Simulation summary

N on Si's site next to Se on Si's site in diamond cubic Si (Fd-3m) (charge 0, C3v symmetry) was studied in PBEsol at r²SCAN's lattice, where its average N–Si bond length (3 bonds of the defect N, 64-site supercell, single k-point) equals 1.837 Å.